First-principles data

Y2Te3 (yttrium(III) telluride) (P-1, #2) | r²SCAN+rVV10 shifted to the HSE06 gap | calculated energy difference ΔE (absorption onset minus band gap) 0.74 eV | energy at which direct absorption first reaches 10 per micrometre 2.36 eV | α_dir(589 nm) 0.72 per μm | ideal PCE at 0.5 μm absorber thickness (direct transitions only) 11.8 %
NpTl3Sb2Te6 (C2/m, #12) | r²SCAN+rVV10 shifted to the HSE06 gap | calculated energy difference ΔE (absorption onset minus band gap) 0.39 eV | energy at which direct absorption first reaches 10 per micrometre 1.65 eV | α_dir(589 nm) 53 per μm | ideal PCE at 0.5 μm absorber thickness (direct transitions only) 20.5 %
IrNiNaO4 (Imma, #74) | r²SCAN+U shifted to the HSE06 gap | calculated energy difference ΔE (absorption onset minus band gap) 0.01 eV | energy at which direct absorption first reaches 10 per micrometre 1.64 eV | α_dir(589 nm) 30 per μm | ideal PCE at 0.5 μm absorber thickness (direct transitions only) 31.0 %
UYTl2S4 (P2/m, #10) | r²SCAN+rVV10 shifted to the HSE06 gap | calculated energy difference ΔE (absorption onset minus band gap) 0.20 eV | energy at which direct absorption first reaches 10 per micrometre 0.99 eV | α_dir(589 nm) 17 per μm | ideal PCE at 0.5 μm absorber thickness (direct transitions only) 22.5 %
CsRuP2O8 (P-3, #147) | r²SCAN shifted to the HSE06 gap | calculated energy difference ΔE (absorption onset minus band gap) 0.13 eV | energy at which direct absorption first reaches 10 per micrometre 2.46 eV | α_dir(589 nm) 0.00 per μm | ideal PCE at 0.5 μm absorber thickness (direct transitions only) 17.4 %
Hg2MgS3 (Imm2, #44) | r²SCAN+rVV10 shifted to the HSE06 gap | calculated energy difference ΔE (absorption onset minus band gap) 0.07 eV | energy at which direct absorption first reaches 10 per micrometre 2.75 eV | α_dir(589 nm) 6.0 per μm | ideal PCE at 0.5 μm absorber thickness (direct transitions only) 29.1 %
AuKC2 (P4/mmm, #123) | r²SCAN shifted to the HSE06 gap | calculated energy difference ΔE (absorption onset minus band gap) 0.46 eV | energy at which direct absorption first reaches 10 per micrometre 3.27 eV | α_dir(589 nm) 0.00 per μm | ideal PCE at 0.5 μm absorber thickness (direct transitions only) 2.4 %
C5H4ClNO2 (P21/c, #14) | r²SCAN+rVV10 shifted to the HSE06 gap | calculated energy difference ΔE (absorption onset minus band gap) 0.07 eV | energy at which direct absorption first reaches 10 per micrometre 3.79 eV | α_dir(589 nm) 0.00 per μm | ideal PCE at 0.5 μm absorber thickness (direct transitions only) 0.3 %
LiNiPaSe3 (P21/m) | r²SCAN shifted to the HSE06 gap | calculated energy difference ΔE (absorption onset minus band gap) 0.05 eV | energy at which direct absorption first reaches 10 per micrometre 0.99 eV | α_dir(589 nm) 40 per μm | ideal PCE at 0.5 μm absorber thickness (direct transitions only) 26.0 %
Mn2CuTlCl8 (P-3, #147) | r²SCAN+U+rVV10 shifted to the HSE06 gap | calculated energy difference ΔE (absorption onset minus band gap) 0.16 eV | energy at which direct absorption first reaches 10 per micrometre 1.03 eV | α_dir(589 nm) 10 per μm | ideal PCE at 0.5 μm absorber thickness (direct transitions only) 23.3 %
Na2LiAlAs2 (Ibam) | r²SCAN shifted to the HSE06 gap | calculated energy difference ΔE (absorption onset minus band gap) 0.31 eV | energy at which direct absorption first reaches 10 per micrometre 2.89 eV | α_dir(589 nm) 0.00 per μm | ideal PCE at 0.5 μm absorber thickness (direct transitions only) 13.1 %
orthorhombic dicalcium germanide | r²SCAN shifted to the HSE06 gap | calculated energy difference ΔE (absorption onset minus band gap) 0.42 eV | energy at which direct absorption first reaches 10 per micrometre 1.75 eV | α_dir(589 nm) 47 per μm | ideal PCE at 0.5 μm absorber thickness (direct transitions only) 17.5 %
Fe2HoBaO5 (Pmma, #51) | r²SCAN+U shifted to the HSE06 gap (remark: 4f levels left out) | calculated energy difference ΔE (absorption onset minus band gap) 0.38 eV | energy at which direct absorption first reaches 10 per micrometre 3.23 eV | α_dir(589 nm) 0.14 per μm | ideal PCE at 0.5 μm absorber thickness (direct transitions only) 8.2 %
CuHgSCl (Pmma) | r²SCAN+rVV10 shifted to the HSE06 gap | calculated energy difference ΔE (absorption onset minus band gap) 0.22 eV | energy at which direct absorption first reaches 10 per micrometre 3.01 eV | α_dir(589 nm) 0.00 per μm | ideal PCE at 0.5 μm absorber thickness (direct transitions only) 15.4 %
EuPbI4 (P2/m, #10) | r²SCAN+rVV10 shifted to the HSE06 gap | calculated energy difference ΔE (absorption onset minus band gap) 0.23 eV | energy at which direct absorption first reaches 10 per micrometre 5.38 eV | α_dir(589 nm) 0.00 per μm | ideal PCE at 0.5 μm absorber thickness (direct transitions only) 5.0 %
V4LiOF11 (P1, #1) | r²SCAN+U shifted to the HSE06 gap | calculated energy difference ΔE (absorption onset minus band gap) 0.23 eV | energy at which direct absorption first reaches 10 per micrometre 2.27 eV | α_dir(589 nm) 0.00 per μm | ideal PCE at 0.5 μm absorber thickness (direct transitions only) 16.6 %
GeV2O6 (P-1, #2) | r²SCAN+U shifted to the HSE06 gap | calculated energy difference ΔE (absorption onset minus band gap) 0.67 eV | energy at which direct absorption first reaches 10 per micrometre 2.80 eV | α_dir(589 nm) 0.00 per μm | ideal PCE at 0.5 μm absorber thickness (direct transitions only) 8.5 %
LiAgCuF6 (C2/c) | r²SCAN shifted to the HSE06 gap | calculated energy difference ΔE (absorption onset minus band gap) 0.09 eV | energy at which direct absorption first reaches 10 per micrometre 2.95 eV | α_dir(589 nm) 0.00 per μm | ideal PCE at 0.5 μm absorber thickness (direct transitions only) 7.8 %
TiGeSe4 (Cmc21, #36) | r²SCAN+rVV10 shifted to the HSE06 gap | calculated energy difference ΔE (absorption onset minus band gap) 0.38 eV | energy at which direct absorption first reaches 10 per micrometre 1.84 eV | α_dir(589 nm) 8.0 per μm | ideal PCE at 0.5 μm absorber thickness (direct transitions only) 21.8 %
TiCuPS5 (P-1, #2) | r²SCAN+rVV10 shifted to the HSE06 gap | calculated energy difference ΔE (absorption onset minus band gap) 0.39 eV | energy at which direct absorption first reaches 10 per micrometre 2.21 eV | α_dir(589 nm) 3.2 per μm | ideal PCE at 0.5 μm absorber thickness (direct transitions only) 22.4 %
BaTcO4I (C2/m) | r²SCAN+rVV10 shifted to the HSE06 gap | calculated energy difference ΔE (absorption onset minus band gap) 0.13 eV | energy at which direct absorption first reaches 10 per micrometre 2.07 eV | α_dir(589 nm) 13 per μm | ideal PCE at 0.5 μm absorber thickness (direct transitions only) 26.9 %
AgLuTe2 (P-3m1, #164) | r²SCAN shifted to the HSE06 gap + SOC | calculated energy difference ΔE (absorption onset minus band gap) 0.88 eV | energy at which direct absorption first reaches 10 per micrometre 2.04 eV | α_dir(589 nm) 12 per μm | ideal PCE at 0.5 μm absorber thickness (direct transitions only) 11.0 %
Na2HgMnBr6 (R3) | r²SCAN+U+rVV10 shifted to the HSE06 gap | calculated energy difference ΔE (absorption onset minus band gap) 0.61 eV | energy at which direct absorption first reaches 10 per micrometre 3.16 eV | α_dir(589 nm) 0.00 per μm | ideal PCE at 0.5 μm absorber thickness (direct transitions only) 5.2 %
EuSi2O2N2 (P1, #1) | r²SCAN shifted to the HSE06 gap | calculated energy difference ΔE (absorption onset minus band gap) 0.27 eV | energy at which direct absorption first reaches 10 per micrometre 3.25 eV | α_dir(589 nm) 0.00 per μm | ideal PCE at 0.5 μm absorber thickness (direct transitions only) 6.2 %
NaGd2OsO6 (P21/c) | r²SCAN shifted to the HSE06 gap | calculated energy difference ΔE (absorption onset minus band gap) 0.09 eV | energy at which direct absorption first reaches 10 per micrometre 3.15 eV | α_dir(589 nm) 0.00 per μm | ideal PCE at 0.5 μm absorber thickness (direct transitions only) 6.9 %
Au2BaSiSeS3 (P1, #1) | r²SCAN+rVV10 shifted to the HSE06 gap | calculated energy difference ΔE (absorption onset minus band gap) 1.11 eV | energy at which direct absorption first reaches 10 per micrometre 3.25 eV | α_dir(589 nm) 0.36 per μm | ideal PCE at 0.5 μm absorber thickness (direct transitions only) 9.1 %
Rb3PuV2O8 (P-3m1) | r²SCAN shifted to the HSE06 gap | calculated energy difference ΔE (absorption onset minus band gap) 0.11 eV | energy at which direct absorption first reaches 10 per micrometre 2.83 eV | α_dir(589 nm) 0.00 per μm | ideal PCE at 0.5 μm absorber thickness (direct transitions only) 12.2 %
Sb4Se3S3 (Pmc21, #26) | r²SCAN+rVV10 shifted to the HSE06 gap | calculated energy difference ΔE (absorption onset minus band gap) 0.11 eV | energy at which direct absorption first reaches 10 per micrometre 2.03 eV | α_dir(589 nm) 10 per μm | ideal PCE at 0.5 μm absorber thickness (direct transitions only) 27.6 %
Ca2CuUS5 (Cmc21) | r²SCAN shifted to the HSE06 gap | calculated energy difference ΔE (absorption onset minus band gap) 0.23 eV | energy at which direct absorption first reaches 10 per micrometre 2.59 eV | α_dir(589 nm) 3.5 per μm | ideal PCE at 0.5 μm absorber thickness (direct transitions only) 22.3 %
AlSrSb2 (C2/c, #15) | r²SCAN+rVV10 shifted to the HSE06 gap | calculated energy difference ΔE (absorption onset minus band gap) 0.16 eV | energy at which direct absorption first reaches 10 per micrometre 1.82 eV | α_dir(589 nm) 15 per μm | ideal PCE at 0.5 μm absorber thickness (direct transitions only) 25.0 %
hexagonal ZIS (P-3m1, #164) | r²SCAN+rVV10 shifted to the HSE06 gap | calculated energy difference ΔE (absorption onset minus band gap) 0.22 eV | energy at which direct absorption first reaches 10 per micrometre 3.18 eV | α_dir(589 nm) 1.3 per μm | ideal PCE at 0.5 μm absorber thickness (direct transitions only) 21.5 %
Np2AcK3Se6 (C2/m, #12) | r²SCAN+rVV10 shifted to the HSE06 gap | calculated energy difference ΔE (absorption onset minus band gap) 0.23 eV | energy at which direct absorption first reaches 10 per micrometre 2.15 eV | α_dir(589 nm) 8.0 per μm | ideal PCE at 0.5 μm absorber thickness (direct transitions only) 24.1 %